First-principles data

Hf3TiSi4 (Cmmm) was studied in GGA-PBE, where its density of states within about 0.2 eV of the Fermi energy equals 0.269 states/eV per atom. C15 ZrZn2 was studied in r2SCAN+SOC, where its B0 equals 114 GPa. Within GGA-PBEsol, CaAuAs (P6_3/mmc) (+1% biaxial strain in the (10-10) plane) (remark: without LO-TO splitting) is found to have a highest optical phonon frequency at Γ of 209 cm-1. SnMoSe4 (P-6m2) (on the lattice of SnMoS4) was studied in LDA, where its density of states within about 0.2 eV of the Fermi energy equals 0.406 states/eV per atom. CoPdSi4 (R-3m) was studied in GGA-PBE, where its density of states within about 0.4 eV of the Fermi energy equals 0.252 states/eV per atom. Within GGA-PBEsol, LaScB4C4 (P4/m) is found to have a mass per unit volume of 4.452 g cm⁻³, an avg. NN distance rNN of 1.754 Å, a length of lattice vector a of 5.342 Å, a cell parameter along the c axis of 3.595 Å and an average distance from the Sc site to its 16 nearest neighbors of 2.698 Å. SnSiGeC (R3m) was studied in GGA-PBE, where its density of states at the Fermi energy equals 0.037 states/eV per atom. InGa2As3 (I-4m2) was studied in RPBE (remark: without LO-TO splitting), where its highest optical phonon frequency at Γ equals 241 cm-1. lutetium oxyfluoride (LuOF) (R-3m) was studied in LDA, where its V/N equals 12 Å3/atom. CsSbNb2O7 (P4/mmm) was studied in GGA-PBEsol, where its mass per unit volume equals 5.476 g cm⁻³, its avg. NN distance rNN equals 2.097 Å, its length of lattice vector a equals 3.861 Å, its cell parameter along the c axis equals 11.24 Å and its average distance from the Sb site to its 12 nearest neighbors equals 2.668 Å. Within GGA-PBEsol, InAl2P3 (P3m1) (-3.6% biaxial strain in the (0001) plane, other dimensions held) is found to have a static εr of 11. Ti3N2O3 (Cmc2_1) (+1.6% biaxial strain in the (001) plane) was studied in GGA-PBE, where its electron effective mass m* equals 1.57 m_e.